crystal & symmetry & system & method & result \\
\hline
O7 Si2 Sr1 Zr1 & P2$_1$/c & - & r²SCAN shifted to the HSE06 gap & photon energy at which the direct absorption coefficient reaches 1 μm⁻¹ 6.82 eV; theoretical absorption onset energy minus bandgap 0.09 eV; photon energy at which the direct absorption coefficient reaches 10 μm⁻¹ 7.01 eV; direct absorption coefficient at 589 nm 0.00 per μm; limiting efficiency of a 0.5-micrometre-thick solar cell based on the direct absorption spectrum 0.0 % \\
Cs1 Ir1 Li6 O6 & R$\bar{3}$m & - & r²SCAN & distance to the convex hull 30 meV per atom; cohesive energy E$_c$ 4.17 eV/atom; ρ 5.31 g/cm³; DFT+SOC formation energy -1.727 eV/atom \\
Ba3 Sc1 Te8 Y3 & R$\bar{3}$m & - & r²SCAN+rVV10 & width of the photon-energy range with hyperbolic dispersion 0.00 eV; mean ε2 over 800–2500 nm (interband only, no Drude term) 1.5 \\
Co3 Cu3 O12 Te2 & I2$_1$3 & - & r²SCAN+U & unsigned quadrupole coupling constant (QCC) of Co 114 MHz; highest Co NQR frequency 24.2 MHz; main component V$_{zz}$ of the EFG tensor at Te 1.82 ×10²¹ V/m²; quadrupole asymmetry parameter for tellurium 0.07 \\
Pa1 Rb2 S6 U1 & Fm$\bar{3}$m & - & HSE & theoretical minimum direct band gap 1.65 eV \\
Ag1 Ni2 O6 Ru1 & R3 & recoil-free γ-ray resonance absorption by ruthenium-99 & r²SCAN & ruthenium isomer shift referenced to metallic ruthenium 0.08 mm/s; Ru quadrupole coupling constant 0.23 mm/s; main component V$_{zz}$ of the EFG tensor at Ru 3.00 ×10²¹ V/m²; quadrupole asymmetry parameter for ruthenium 0.00 \\
Mg2Ni3As & P63/mmc & - & r²SCAN & unscreened Drude plasma frequency ħω_p 2.78 eV; smallest eigenvalue of the unscreened plasma frequency tensor 2.28 eV; first (lowest) plasmon energy 17.02 eV; plasmonic FOM (−Re ε/Im ε) at 633 nm 0.03; percentage of solar radiation absorbed by an opaque slab 43 %; luminous transmittance T$_{lum}$ for a 10 nm thin film 26 % \\
Ba1 Mn1 Sb2 & I4/mmm & - & r²SCAN+rVV10 & number of 5p electrons per antimony atom in filled states 4.2; centroid of the occupied Sb 5p PDOS (E$_F$ = 0) -2.35 eV \\
Ag1 Nb2 S4 Sn1 & P$\bar{3}$m1 & - & r²SCAN & reflectance at 450 nm 37 %; reflectance at 550 nm 32 %; reflectance at 633 nm 40 %; reflectance at 650 nm 41 % \\
Hf1 Ni1 P1 Zr1 & P2$_1$/m & - & r²SCAN & elastic tensor component C$_{46}$ 5.8 GPa \\
pyrochlore ytterbium digermanate & - & - & r²SCAN & pressure coefficient of the band gap dE_g/dP 2.7 meV/GPa; theoretical slope of E$_g$ versus the natural logarithm of volume -0.61 eV; theoretical derivative of the smallest direct gap with respect to ln V -0.61 eV; log-log slope of magnetic moment versus volume 0.03; modulus of hydrostatic compression 221 GPa \\
Cu6 Nb1 S8 Ti1 & P$\bar{4}$m2 & - & r²SCAN & unscreened Drude plasma frequency ħω_p 1.58 eV; first (lowest) plasmon energy 0.66 eV; energy width of the transparent range above the plasmon 0.45 eV; percentage of solar radiation absorbed by an opaque slab 78 %; luminous transmittance T$_{lum}$ for a 10 nm thin film 78 %; width of the photon-energy range with hyperbolic dispersion 0.00 eV \\